## Ca6Si2O (P21/c, monoclinic)
r2SCAN+rVV10 results
magnetic moment per atom: 0.0 μ_B/atom

## Pt4Tm5 (Pnma, orthorhombic)
r²SCAN results
remark: 4f moments left out
magnetic moment per atom: 0.0 μ_B/atom

## orthorhombic lanthanum yttrium oxide
HSEsol results
magnetic moment per atom: 0.0 μ_B/atom

## L10 titanium aluminide
r²SCAN results
remark: the magnetic order is undecided
magnetic moment per atom: 0.0 μ_B/atom

## Nb2Ta5 (I4/mmm, tetragonal)
r²SCAN results
magnetic moment per atom: 0.0 μ_B/atom

## Mo3Na2Te3O16 (C2, monoclinic)
HSE06+D3 results
magnetic moment per atom: 0.0 μ_B/atom

## GeSi2Se6 (Fdd2, orthorhombic)
r2SCAN+rVV10 results
magnetic moment per atom: 0.0 μ_B/atom

## Sn2Ba3 (P43212, tetragonal)
r²SCAN results
magnetic moment per atom: 0.0 μ_B/atom

## Bi4Ba8O17 (Cm, monoclinic)
HSE results
magnetic moment per atom: 0.0 μ_B/atom

## SnCa (Cmcm, orthorhombic)
r²SCAN results
magnetic moment per atom: 0.0 μ_B/atom

## B2 YMg (Pm-3m)
r2SCAN+rVV10 results
magnetic moment per atom: 0.0 μ_B/atom

## potassium pentavanadate (K3V5O14) (P31m, trigonal)
r²SCAN results
magnetic moment per atom: 0.0 μ_B/atom

## Mg31SrGe16 (I-43m, cubic)
B3LYP results
magnetic moment per atom: 0.0 μ_B/atom

## spinel zinc gallate
HSE results
magnetic moment per atom: 0.0 μ_B/atom

## Nb5Si3 (P63/mcm)
r2SCAN+rVV10 results
magnetic moment per atom: 0.0 μ_B/atom

## NiRhAl2 (P4/mmm)
r²SCAN results
magnetic moment per atom: 0.0 μ_B/atom